First-principles data

amorphous SiO2 network averaging 1/6 OH group per Si atom (model stoichiometry Si36O75H6), one H2 molecule, most favorable site in one cell, center to nearest glass atom 3.14 Å before insertion, shortest contact after insertion 2.93 Å for H–O by rev-vdW-DF2 on r²SCAN+rVV10 geometries (remark: not checked against measurements; the glass is a bond-switching model) → solution energy (from the free gas, negative if bound) -0.14 eV
SiF2I2 adsorbed on Si-terminated t-WSi2(112) by r²SCAN+rVV10//rev-vdW-DF2 (remark: the same calculation in rev-vdW-DF2 missed its lab check) → adsorption energy (negative if bound) -0.56 eV, formation energy (against HF(g), SiH4(g), HI(g) and H2(g)) -4.55 eV
WC (P-6m2), randomly distributed substitutional N on C sites, 2.9 defects per 100 lattice sites, i.e. 6% of the C sublattice by DFT-PBEsol → shortest distance from N to the nearest N 4.03 Å, shortest distance from N to the nearest C 2.81 Å, shortest distance from N to the nearest W 2.18 Å, shortest distance from C to the nearest C 2.81 Å, shortest distance from C to the nearest W 2.17 Å, shortest distance from W to the nearest W 2.82 Å
amorphous In-Ga-Zn oxide (In:Ga:Zn = 2:3:1), Ga atom (neighbours O at 1.82, 1.84, 1.85 and 1.90 Å; nearest metal Ga at 3.11 Å), defect-free, quenched sample 1 by DFT-r2SCAN (remark: not checked against measurements; a learned potential made the glass) → initial-state Ga 1s binding-energy shift (relative to its element's mean in the defect-free film) -0.14 eV
amorphous InGaZnO4, O atom (neighbours Ga at 1.83 Å (which has 4 O), Ga at 1.92 Å (3 O), In at 2.18 Å (6 O); 3.03 Å from the defect) at an O vacancy holding one H (charge -1; as H on metal; the missing O was bonded to 2 Ga and 1 Zn; nearest metals Ga at 1.6 Å, Zn at 1.6 Å, Ga at 1.9 Å, Zn at 3.6 Å and Ga at 3.8 Å) by DFT-r2SCAN (remark: such values missed their lab check; a learned potential made the glass; metals trap two of the electrons, and in HSE06 such forms are almost never as stable as charge +1; includes a lasting rearrangement of the glass) → quadrupole coupling C_Q of ¹⁷O 6.32 MHz, field-gradient asymmetry η 0.16
Mn-substituted polar orthorhombic HfO2 with Mn on 3.12% of cation sites and 1.56% of the O sites vacant to compensate it, no applied stress, one quasirandom Hf31MnO63 supercell, single-domain homogeneous reversal by way of the T phase (P4_2/nmc) by r²SCAN+rVV10 → mean travel of the anions relative to the cations 0.543 Å, effective charge of an anion over its travel -1.95 e
elementary step CH2C(C)C(CH2)CH2* + * → CH2CCH2* + CH2CC* on Al-terminated RuAl(100) by harmonic transition-state theory on RPBE//rev-vdW-DF2 → log10 of the forward rate constant in s⁻¹ (200 °C) 1.6, log10 of the forward rate constant in s⁻¹ (300 °C) 3.8, log10 of the forward rate constant in s⁻¹ (400 °C) 5.3, log10 of the backward rate constant in s⁻¹ (300 °C, per site at unit coverages) 3.8
amorphous Si40C44H60 (SiC:H, [H] = 42 at.%), reaction Si-H + HCl → Si-Cl + H2 of one molecule with one Si-H bond, at one 1.49 Å bond picked for a low transition state and for a low product, with the attacked Si bonded to 1 H and 3 C, and the leaving H to 1 Si by r²SCAN+rVV10 (remark: barely checked against measurements; the glass is a bond-switching model; probably about 0.2 eV too low, to judge by coupled cluster on molecules) → transition-state energy (relative to the free gas and the empty glass) 0.69 eV, activation barrier (from the molecule's lowest state beside the bond) 0.64 eV
corundum (Al2O3), vacancy-magnesium pair (V_Al–Mg_Al), charge -1, spin 1/2, about C1 symmetry, nucleus: O with 3 Al at 1.82 to 1.94 Å and 1 Mg at 1.94 Å, 2.69 Å from the atom with the most spin by DFT-HSE06 (remark: the ground state is unsure) → net p spin on the atom (in its PAW sphere) 0.014 electrons
SF6/α-quartz SiO2(0001), geminal silanol density 9.7 nm⁻², undissociated, 0.70 molecules/nm² by ωB97M-V//r²SCAN+rVV10 (remark: the same calculation in r2SCAN+rVV10 missed its lab check) → adsorption energy (negative if bound) -0.27 eV
gas-phase reaction Ru(tBu-amd)2(CO)2 → Ru(tBu-amd)2(CO) + CO, tBu-amd: N,N'-di-tert-butylacetamidinato by PBE0-D3(BJ) (remark: this method missed its lab check) → bond dissociation enthalpy at 298 K 192.3 kJ/mol, reaction entropy at 298 K and 1 bar 178 J/(mol K)
InP (F-43m), (111)[11-2] shear test under a steady hydrostatic tensile preload of 2 GPa, otherwise free to deform, stress and strain zeroed after preloading by DFT-r2SCAN → strain enthalpy (at 1.4% shear strain) 0.4 meV/atom, strain enthalpy (at 3.5% shear strain) 2.7 meV/atom, strain enthalpy (at 7% shear strain) 10.3 meV/atom, strain enthalpy (at 10.5% shear strain) 22.3 meV/atom, strain enthalpy (at 14% shear strain) 38.3 meV/atom, strain enthalpy (at 17.5% shear strain) 57.6 meV/atom